DFT results

A full inhibitor layer of (dimethylamino)dimethyl(octyl)silane (bound by SiMe2(nOct)(NMe2) + H* → SiC10H23* + C2H7N) on a-HfO₂ (6.7 OH/nm²) (1.19 nm² surface unit cell, packing density 2.5 molecules/nm²) was studied in r²SCAN+rVV10 (remark: one patch of a glass that a learned potential made; sensitive to the site; this layer may not form), where its mean d_Si-O at the adsorbate-surface interface equals 1.66 angstrom, its mean q_B of the largest adsorbed fragment of each molecule equals 0.84 e and its Δμ per cell vs. the uninhibited surface (positive for positive end outward) equals 0.08 e Å.